First-principles data

| formula | symmetry | theory | remark | result |
|---|---|---|---|---|
| tetragonal Ti₅Mn₄Cu | P4/mmm | PBEsol | - | bulk modulus 175 GPa |
| Au2CuZn4 | R-3m | HISS | doubtful | density of states within about 0.4 eV of the Fermi level 0.207 states/eV per atom |